First-principles data

According to r2SCAN, titanium oxide (Ti4O) (Pmmm, orthorhombic) has a ρ of 4.88 g/cm3, a ΔE vs. competing phases of 16 meV per atom, a cohesion energy of 5.53 eV atom⁻¹ and a D(E_F) of 0.66 per eV per atom.

According to r2SCAN, Nb2Ni5 (Ibam) has a ρ of 9.08 g/cm3, a ΔE vs. competing phases of 71 meV per atom, a cohesion energy of 5.36 eV atom⁻¹ and a D(E_F) of 0.92 per eV per atom.

According to r2SCAN, thorium aluminum carbide (ThAl4C4) (P-3m1, trigonal) has a ρ of 5.44 g/cm3, a ΔE vs. competing phases of 126 meV per atom, a cohesion energy of 5.85 eV atom⁻¹ and a D(E_F) of 0.16 per eV per atom.

At the r2SCAN level, IrWO6 (P21/c) shows a ρ of 7.66 g/cm3, a ΔE vs. competing phases of 113 meV per atom, a cohesion energy of 5.42 eV atom⁻¹ and a D(E_F) of 0.15 per eV per atom.

According to r2SCAN, Sc3GeTe2 (Fddd, orthorhombic) has a ρ of 5.32 g/cm3, a ΔE vs. competing phases of -8 meV per atom, a cohesion energy of 4.68 eV atom⁻¹ and a D(E_F) of 0.43 per eV per atom.

At the r2SCAN level, hafnium iron germanide (Hf2FeGe2) (C2/m, monoclinic) shows a ρ of 11.10 g/cm3, a cohesion energy of 5.60 eV atom⁻¹ and a D(E_F) of 0.40 per eV per atom.

At the r2SCAN+U+rVV10 level, manganese tin iodide (MnSnI4) (C2/m, monoclinic) shows a ρ of 5.02 g/cm3 and a ΔE vs. competing phases of 16 meV per atom.

At the r2SCAN+U level, CaLaFeWO6 (P1) shows a ρ of 6.84 g/cm3 and a ΔE vs. competing phases of 51 meV per atom.

According to r2SCAN, Zr12V12BC17 (C2/m, monoclinic) (NM calculation) has a ρ of 6.08 g/cm3, a cohesion energy of 6.98 eV atom⁻¹ and a D(E_F) of 0.364 per eV per atom.

At the r2SCAN+rVV10 level, the Ag-Au compound Ag8Au3 (C2/m, monoclinic) shows a ρ of 12.91 g/cm3, a ΔE vs. competing phases of 1 meV per atom, a cohesion energy of 3.40 eV atom⁻¹ and a D(E_F) of 0.25 per eV per atom.

At the r2SCAN level, the Hf-Cu-Al compound HfCuAl (Amm2, orthorhombic) shows a ρ of 9.41 g/cm3, a ΔE vs. competing phases of 58 meV per atom, a cohesion energy of 5.00 eV atom⁻¹ and a D(E_F) of 0.55 per eV per atom.

At the r2SCAN level, ZnGaPS (R3m, rhombohedral) shows a ρ of 4.11 g/cm3, a ΔE vs. competing phases of 25 meV per atom and a cohesion energy of 3.38 eV atom⁻¹.

At the r2SCAN level, chalcopyrite CaGeN2 shows a ρ of 4.44 g/cm3, a ΔE vs. competing phases of 6 meV per atom and a cohesion energy of 4.67 eV atom⁻¹.

According to r2SCAN+rVV10, the In-Sn-Bi compound In4SnBi4 (I4/m, tetragonal) has a ρ of 9.09 g/cm3, a ΔE vs. competing phases of 131 meV per atom, a cohesion energy of 2.60 eV atom⁻¹ and a D(E_F) of 0.56 per eV per atom.

According to r2SCAN, the La-Cu-Al compound LaCu4Al (Cmmm, orthorhombic) has a ρ of 7.17 g/cm3, a ΔE vs. competing phases of -4 meV per atom, a cohesion energy of 4.13 eV atom⁻¹ and a D(E_F) of 0.48 per eV per atom.

According to r2SCAN, lanthanum bismuth magnesium oxide (LaBiMg4O8) (P2221, orthorhombic) (NM calculation) has a ρ of 5.26 g/cm3 and a cohesion energy of 5.03 eV atom⁻¹.